DFT results

Li<sub>3</sub>Sc<sub>3</sub>Pd<sub>2</sub>PtSi<sub>3</sub> (Imm2) by r2SCAN → mean electron mass 1.05 m_e
Na<sub>2</sub>LiGaF<sub>6</sub> (sodium lithium gallium fluoride) (Fm-3m) by PBEsol → Poisson's ratio (Hill average) 0.265, longitudinal speed of sound in a polycrystal 5.418 km/s, transverse speed of sound in a polycrystal 3.066 km/s, elastic Debye temperature 451.3 K
NbNiGe (niobium nickel germanide) (P4/nmm) by MS-PBEl → density of states within about 0.2 eV of the Fermi level 0.837 states/eV per atom
TiNbV<sub>2</sub>Pd<sub>12</sub> intermetallic (I4/mmm) by PBEsol → net moment 0.22 μB/atom
MgMnRu<sub>4</sub>Ga<sub>2</sub> intermetallic (P4/mmm) by PBEsol → density of states within about 0.2 eV of the Fermi level 0.832 states/eV per atom, spin polarisation near the Fermi level 7.90 %, largest spin moment on one atom 2.480 μB, magnetocrystalline anisotropy (positive for an easy axis) 0.015 meV/atom, magnetocrystalline anisotropy per volume (positive for an easy axis) 0.180 MJ/m³, orbital moment of the most magnetic element 0.029 μB
W3MoCu2Al10 (P4/mmm), -1% biaxial strain in the (001) plane by r2SCAN → strain normal to the (001) plane 0.445 %
MgHfTe2 (P63/mmc) by r2SCAN+rVV10 → energy of formation -0.78 eV/atom
SrZnSi (strontium zinc silicide) (P-6m2) by HISS → calculated band gap 0.00 eV
L12 Pt<sub>3</sub>Sn (Pm-3m), -1% uniaxial deformation along [111] by r2SCAN-L → calculated band gap 0.00 eV
Ga6NP4As (P3m1) by r2SCAN → volume 19.2 Å³/atom
yttrium bismuthide (Pm-3m) by RPA@r2SCAN → energy of formation -0.78 eV/atom; vs experimental value: YBi (NaCl type, Fm-3m): formation enthalpy -44 kcal/mol
Pb5SnS3Te3 (P3m1), -1.2% uniaxial strain along [0001] by GLLB-SC → hole mass (harmonic mean over directions) 0.184 m_e